DFT results

## Au2CsO4Rb [No. 38]
HSE06 hybrid DFT results
remark: doubtful: it includes the strain energy of another functional's geometry
energy of mixing from RbAuO2 and CsAuO2 in the Cmcm structure: 5.539 meV/atom